DFT results

We ran RPBE//rev-vdW-DF2 on CHCCCH$_2$CHCO* → CHCH$_2$CCCH* + CO* on Rh(211) and found that its activation energy (E$_a$) relative to the adsorbed reactant state is 0.37 eV.

We ran PBEsol ΔSCF on r2SCAN+rVV10 geometries on a Cl atom (in CH3Cl2Si; bonded to Si; one of 2 alike) of reacted SiMeCl3 (split into CH3Cl2Si (on Si) and Cl (on Si)) on bare Si(100) p(2×2) surface with tilted dimers (surface coverage 0.85 nm⁻²) (remark: not checked against measurements; other products may be lower) and found that its core-level Cl 2p3/2 binding-energy shift (relative to Cl bonded to Si in gaseous SiMeCl3) is -1.64 eV.

We ran RPBE-D3//r2SCAN+rVV10 on SiH$_3$Cl adsorbed on single-layer MoS$_2$ without a substrate (intact molecule, surface coverage 0.72 nm^-2) (remark: not checked against measurements) and found that its energy of adsorption, negative when adsorption is favorable is -0.30 eV.

We ran DFT (r2SCAN) on an Al–H defect pair (Al$_\text{Hf}$–H$_\text{i}$) in m-HfO$_2$ (charge -2, atom: O with 1 Al at 1.94 Å and 2 Hf at 2.01 to 2.06 Å, 1.9 Å from the defect) and found that its ground-state Bader charge of O is -1.38 e and its Δq$_{Bader}$(O) relative to the pristine bulk is -0.09 e.

When a N–vacancy defect pair (NP–VIn) in InP (ground-state configuration in each charge state) is calculated with DD-r2SCAN, the algebraically smallest eigenvalue of P$_{ij}$, the elastic dipole tensor, in the -2 charge state with E$_F$ at the valence-band edge (positive if the crystal expands) is -17.0 eV, the elastic dipole tensor, middle principal component, q = -2, E$_F$ at VBM, positive if the defect expands the lattice is -13.5 eV and the elastic dipole tensor, max. principal value (q = -2, E$_F$ at VBM, > 0 for expansion) is -7.6 eV.

When the gas-phase reaction [Zr(OH)4]2 → 2 Zr(OH)4 is calculated with PBE0-D3(BJ) (remark: not checked against measurements), the dissociation enthalpy at 298 K is 128.5 kJ/mol and the reaction entropy at 298 K and 1 bar is 240 J/(mol K).

We ran r2SCAN+rVV10 on wurtzite GaN with charge-compensating vacancies on 2.08% of cation sites and 2.08% of N sites (fully relaxed Ga$_{47}$N$_{47}$ supercell) and found that its mean in-plane Born effective charge of Ga (plane normal to c) is 2.61 e, its average Born effective charge of Ga along the c axis is 2.74 e, its mean in-plane Born effective charge of N (plane normal to c) is -2.61 e and its average Born effective charge of N along the c axis is -2.74 e.

We ran rev-vdW-DF2 on atomic chlorine overlayer on the molybdenum (111) surface (1.2 nm² surface supercell) and found that its work function Φ at 0.8 nm⁻² is 4.32 eV, its layer-averaged Bader charge of the adsorbates at a surface density of 0.8 nm⁻² is -0.63 e, its work function Φ at 3.3 nm⁻² is 4.49 eV, its layer-averaged Bader charge of the adsorbates at a surface density of 3.3 nm⁻² is -0.62 e, its work function Φ at 5.8 nm⁻² is 4.70 eV and its layer-averaged Bader charge of the adsorbates at a surface density of 5.8 nm⁻² is -0.60 e.

When the etch step *In + *OH + HF(g) + NH3(g) → *In-F + H2O(g) + NH3(g) (HF turning OH into H2O, with NH3 as the proton's relay, with its F going to In) on amorphous InGaZnO$_4$ slab with an areal density of 6.9 OH per nm² (surface unit cell of 1.16 nm²) is calculated with r2SCAN+rVV10 (remark: one patch of a glass that a learned potential made; the saddle covers only a later part of the step; the surface is metastable, as it has a lower form), the zero-point vibrational energy correction to the reaction barrier from the path's starting geometry is -0.09 eV and the change in zero-point energy from the separated reactants to the transition state is 0.14 eV.

When the open step along [11-2] on the (111) surface of NiSi2 (fluorite structure, unreconstructed, terrace ending in a whole Si-Ni-Si layer, one layer high, from the vicinal (132) surface with terraces 7.6 Å wide, third lowest-energy edge termination in PBEsol at midway chemical potentials, whose least coordinated atom is Ni with 4 neighbours, with 1 fewer Si atom per period than the crystal and its terraces would have, mean over the Si atoms with 9 neighbours within 2.80 Å) is calculated with DFT (PBEsol), the outward displacement from the bulk position normal to the vicinal surface is 0.04 angstrom and the average relative bond-length change Δd/d$_{bulk}$ is -0.1 %.

We ran r2SCAN+rVV10 on surface-fluorinated beta-Ga$_2$O$_3$(010) with a rearranged structure and terminal and bridging F, after adsorption of 1.5 × 10¹⁴ HF molecules/cm² (surface unit cell of 1.37 nm²) (remark: a rebuilt layer, which a real surface needn't reach) and found that its E$_{vac}$(modified) − E$_{vac}$(unmodified), each relative to the potential deep in the slab is -0.25 eV.

When the dissociation of adsorbed SiH$_3$N(CH$_3$)$_2$ into adsorbed N(CH$_3$)$_2$ and SiH$_3$ on the Si-terminated Mo$_5$Si$_3$(110) surface is calculated with harmonic transition-state theory on r2SCAN+rVV10//rev-vdW-DF2 (remark: the same calculation in rev-vdW-DF2 missed its lab check on barriers; further bonds break past the saddle), the log10 of the forward rate constant in s⁻¹ at 200 °C is 5.3, the log10 of the forward rate constant in s⁻¹ at 300 °C is 6.4, the log10 of the forward rate constant in s⁻¹ at 400 °C is 7.2, the log10 of the reverse rate constant in s⁻¹ at 300 °C, per site at unit coverages is 0.1 and the log10 of the reaction probability per gas-surface collision at 300 °C is 0.0.

When A15 IrV$_3$ (No. 223) is calculated with r2SCAN + Boltzmann transport with electron-phonon scattering (remark: this method missed its lab check on Hall coefficients for a constant mean free path), the normal Hall coefficient at 295 K (low field, negative for n-type conduction) is 0.617 ×10⁻¹⁰ m³/C and the μ$_{Hall}$ (T = 295 K, e-ph scattering only) is 3.9 cm²/Vs.

We ran ωB97M-V/SMD//B3LYP-D4 with 12 explicit outer waters on the aqueous half-reaction [CuO(H2O)4]⁺ + e⁻ ⇌ [Cu(OH)2(H2O)3] (remark: the method's mean absolute error on like measurements is 0.19 V) and found that its standard potential E° vs. SHE is 1.99 V.

We ran DFT (r2SCAN) on O trapped at a vacancy of Pd in Pd2Si (P-62m) (the lowest of the inequivalent Pd sites, O next to 2 Si) and found that its O Bader charge is -1.58 e and its oxygen atomic volume V from Bader partitioning is 12.2 Å^3.

When the aqueous equilibrium [Ta(C2H3O2)(OH)4(H2O)] + C2H4O2 ⇌ [Ta(C2H3O2)2(OH)3] + 2 H2O (ligand, in any protonation state: acetate) is calculated with r2SCAN-D4/SMD//B3LYP-D4 with no outer waters (remark: not checked against measurements, and ωB97M-V/SMD's mean absolute error on binding constants is 8.1 log units), the logarithm of the equilibrium constant (log_10 K) at 25 °C is 0.3.

We ran r2SCAN+rVV10 on CO$_2$ adsorbed at the bare (100) facet of MgO (intact molecule, surface coverage 0.71 nm^-2) and found that its slab deformation energy is 0.73 eV, its E(adsorbate in adsorbed geometry) − E(relaxed free adsorbate) is 2.07 eV, its interaction energy of the strained adsorbate and surface in the distortion/interaction analysis is -3.60 eV, its E$_{ads}$,nl (nonlocal dispersion part of the adsorption energy) is -0.18 eV, its ΔZPE_ads is 0.06 eV and its maximum harmonic frequency of the adsorbate is 1739 1/cm.

When a single W adatom on suspended graphene containing a divacancy with its 4 edge atoms alternately replaced by N and O is calculated with rev-vdW-DF2 on r2SCAN+rVV10 geometries (remark: the same calculation in r2SCAN+rVV10 missed its lab check), the transition-state energy for penetration relative to the free atom is -3.48 eV and the saddle-point energy for permeation through the sheet, relative to an adatom on the pristine sheet is -2.80 eV.

We ran harmonic transition-state theory on r2SCAN+rVV10//rev-vdW-DF2 on *SiCH3 → *CH3 + *Si over Co(0001) (remark: the same calculation in rev-vdW-DF2 missed its lab check on barriers) and found that its log10 of the forward rate constant in s⁻¹ at 200 °C is -1.7, its log10 of the forward rate constant in s⁻¹ at 300 °C is 0.8, its log10 of the forward rate constant in s⁻¹ at 400 °C is 2.6 and its log10 of the reverse rate constant in s⁻¹ at 300 °C, per site at unit coverages is 6.5.

When the second transition state in the aqueous cleavage of the Si-O bond of Si(OSiH3)F2-OSiH3 (a cluster model of SiO2) by acid hydrolysis with H3O⁺ (3 further explicit waters, etchant at 1 mol/L, associative path; at this point: H transfer) is calculated with ωB97M-V/SMD//B3LYP-D4, the Wiberg bond index (WBI) for the Si-O bond to the departing group is 0.49, the IAO partial charge of the central Si is 2.00 e and the IAO charge q(O) of the leaving atom is -0.91 e.

We ran r2SCAN-D4//ωB97X-D3(BJ) on gaseous TiCl2Br (name: bromodichlorotitanium) (remark: not checked against measurements) and found that its adiabatic ionisation energy is 8.56 eV, its vertical electron affinity (VEA) is 1.56 eV, its adiabatic electron affinity is 1.92 eV and its anion vertical electron detachment energy (VEDE) is 2.35 eV.

We ran PBEsol + Kubo-Greenwood on amorphous Ru30Al45O25 (melt-quenched, atoms at rest) (remark: the same calculation in r2SCAN missed its lab check on glasses; the true value may be far higher, owing to localization; its elements have begun to separate, so it may depend on the cell's size; a learned potential made the glass) and found that its residual dc resistivity is 407 μΩ·cm.

We ran r2SCAN+rVV10 on a surface O atom (bonded to H and 3 La; 0.3 Å below the surface's top heavy atom; one of 10 alike) of hydroxyl-terminated hexagonal La$_2$O$_3$(0001) with a surface OH density of 10.0 nm⁻² (remark: one of several forms of this termination; the surface is metastable, as it has a lower form) and found that its r(O-H) is 0.96 angstrom, its minimum bond distance r$_{min}$(O–La) is 2.46 angstrom and its d$_{max}$(O–La) is 2.78 angstrom.

When a F dopant on an O site (FO) in rutile TiO$_2$ (charge 0, spin 1/2, about Cs symmetry, nucleus: Ti with 5 O at 1.98 to 2.04 Å and 1 F at 2.08 Å, with the most spin) is calculated with r2SCAN on HSE06 geometries (remark: not checked against measurements), the ⁴⁷Ti quadrupolar coupling constant is 8.34 MHz.

We ran RPBE//rev-vdW-DF2 on the reaction Ru(chd)(CO)3* → Ru(CO)3* + chd* on Ru(0001) precovered with 10.1 H per nm² (1.59 nm² cell, chd: 1,3-cyclohexadiene) (remark: the barrier may be too high, as the path starts above the reactants' lowest state; the search may have missed a lower arrangement of the layer; only an estimate, as no saddle converged; the clean surface's value is doubtful) and found that its transition-state destabilisation relative to the clean surface, both energies referenced to the gas (positive = less stable) is 0.55 eV.

When Bi(OH)(H2O)5²⁺ (aq) (pentagonal pyramidal, singlet) is calculated with ωB97M-V/SMD//B3LYP-D4 with no outer waters, the bond order between bismuth and coordinated OH⁻ from Wiberg analysis is 0.75, the lowest Bi–OH2 Wiberg bond index is 0.22 and the maximum bismuth–water bond order (Wiberg) is 0.24.

We ran r2SCAN ΔSCF on an O atom (neighbours Ga at 1.82 Å (which has 4 O), Ga at 1.87 Å (3 O), Zn at 2.04 Å (5 O); 3.13 Å from the defect) at an O vacancy (charge 0; the missing O was bonded to 1 Ga and 2 Zn; nearest metals Ga at 1.6 Å, Zn at 1.7 Å, Zn at 1.8 Å, In at 3.0 Å and Ga at 3.4 Å) in a-In–Ga–Zn–O with cation ratio In:Ga:Zn = 5:1:3 (remark: not checked against measurements; a learned potential made the glass) and found that its core-electron binding energy shift ΔCEBE of O 1s from the O mean in the defect-free film is 0.07 eV.

When Mg/Ge co-substituted wurtzite GaN with cation-site fractions of 16.7% Mg and 16.7% Ge (fully relaxed Ga$_{32}$Mg$_8$Ge$_8$N$_{48}$ supercell, one special quasi-random structure) is calculated with r2SCAN+rVV10, the density is 5.548 g/cc, the effective IR-active phonon frequency for E ⊥ c is 544 1/cm and the effective polar optical phonon frequency parallel to the c axis is 524 1/cm.

When a substrate-free Hf$_{0.5}$Zr$_{0.5}$O$_2$ film 4 cation layers thick, cut parallel to the (111) plane of the monoclinic P21/c crystal (interleaved Hf and Zr atomic planes, adsorbate-free) is calculated with one-shot HSE06 on r2SCAN+rVV10 orbitals and geometries (remark: not checked against measurements; the k-mesh can miss a band edge), the energy from the valence band maximum to the vacuum level (average of both surfaces) is 7.88 eV, the mean electron affinity of the two faces is 2.32 eV and the calculated energy band gap (counting any surface states) is 5.5 eV.

When an In atom (bonded to 4 O; to 5 O without the defect; 3.84 Å from the defect) at an O vacancy holding one H (charge +1; as H on metal; the missing O was bonded to 1 In, 1 Ga and 2 Zn; nearest metals Ga at 1.7 Å, Zn at 2.1 Å, In at 2.5 Å, Zn at 2.8 Å and Zn at 3.5 Å) in a-In–Ga–Zn–O with cation ratio In:Ga:Zn = 4:2:3 is calculated with DFT (r2SCAN) (remark: not checked against measurements; a learned potential made the glass; without the cell's charged background, about 0.2 eV higher per unit of positive charge; with the core hole its sign may differ), the In 1s binding energy shift in the initial-state approximation, relative to the In mean in the pristine film is 0.16 eV and the ΔE$_B$(In 1s, initial state) with respect to the same site in the defect-free cell is 0.05 eV.

When a short-circuited WN(0001)/Hf$_{0.5}$Zr$_{0.5}$O$_2$(111)/WN(0001) capacitor with a polar Pca2_1 film and N-terminated electrodes (t$_{FE}$ = 6 cation layers, ordered alloy, WN (NiAs type) strained to match the FE, single domain, abrupt electrode/FE interfaces, P = 0 for cubic fluorite) is calculated with r2SCAN+rVV10 (remark: not checked against measurements), the average out-of-plane polar off-centering of cations relative to anions in the bulk is 0.17 angstrom.

We ran hybrid DFT (HSE06) on an O–Si defect pair (ON–SiAl) in AlN (ground-state configuration in each charge state) (remark: the pair may not be bound; its two charges lie on unlike sites or axes; not checked against measurements) and found that its ε(+2/0) − E$_v$ is 3.81 eV, its rate of change with pressure of E$_T$ − E$_V$ for the (+2/0) level is 16 meV/GPa and its pressure dependence of the (+2/0) level depth below E$_C$, d(E$_C$ − E$_T$)/dP is 28 meV/GPa.